Simulation summary

RPBE gives pseudomorphic Mo/c-TaN(100) with a clean substrate surface (remark: the same calculation in r2SCAN+rVV10 missed its lab check on wetting; depends on the slab's thickness, as the crystal is unstable; includes a change of the substrate itself; a soft, vacancy-free slab, unlike the real crystal; the slab's layers can slide, which moves energies by 0.2 eV) an incremental formation energy per atom of layer 2 vs. unstrained bulk metal of -0.57 eV.

RPBE gives pseudomorphic Rh/c-TaN(100) with a clean substrate surface (remark: the same calculation in r2SCAN+rVV10 missed its lab check on wetting; depends on the slab's thickness, as the crystal is unstable; includes a change of the substrate itself; a form with a torn or sheared substrate is lower; a soft, vacancy-free slab, unlike the real crystal; the slab's layers can slide, which moves energies by 0.2 eV) an incremental formation energy per atom of layer 2 vs. unstrained bulk metal of 0.59 eV.

DFT (PBEsol) predicts that pseudomorphic V on Au(110) (remark: the same calculation in r2SCAN+rVV10 missed its lab check on wetting; a layer relaxed to another structure in this method) has an incremental formation energy per atom of layer 2 vs. unstrained bulk metal of 0.40 eV and an incremental formation energy per atom of layer 3 vs. unstrained bulk metal of -0.16 eV.

RPBE gives pseudomorphic V on TiN(111), with a full layer of O in the places of the next N (remark: the same calculation in r2SCAN+rVV10 missed its lab check on wetting; a layer relaxed to another structure in this method; an idealized termination) an incremental formation energy per atom of layer 2 vs. unstrained bulk metal of -0.13 eV and an incremental formation energy per atom of layer 3 vs. unstrained bulk metal of 0.24 eV.

r2SCAN+rVV10 predicts that an V(110) substrate with a pseudomorphic Re coating (remark: this method missed its lab check on wetting; the slab's magnetism may be an artefact) has an incremental formation energy per atom of layer 2 vs. unstrained bulk metal of 0.50 eV, an incremental formation energy per atom of layer 3 vs. unstrained bulk metal of 0.28 eV and an energy per film atom to move the first monolayer from on top of the substrate to just below its top layer of -0.19 eV.

r2SCAN+rVV10 gives an Pd(110) substrate with a pseudomorphic Co coating (remark: this method missed its lab check on wetting; the slab's magnetism may be an artefact; the reference is hcp Co, though this method puts fcc lower) an incremental formation energy per atom of layer 2 vs. unstrained bulk metal of 0.63 eV.

rev-vdW-DF2 gives an Au(100) substrate with a pseudomorphic Ta coating (remark: the same calculation in r2SCAN+rVV10 missed its lab check on wetting; a layer relaxed to another structure in this method) an incremental formation energy per atom of layer 2 vs. unstrained bulk metal of -0.40 eV and an incremental formation energy per atom of layer 3 vs. unstrained bulk metal of 0.26 eV.